Crystal, Space group, Theory, Mean atomic volume [A^3/atom]
ZrHf2O, C2, MACE-MPA-0 (machine-learned potential), 17.5
ZnSnBaSb2, Cmc2_1, PBEsol, 30.1
AlIn3N4, Amm2, PET-MAD-S 1.6 (machine-learned potential), 14.7
TiSc2O5, Cmcm, r²SCAN+D3(BJ), 12.4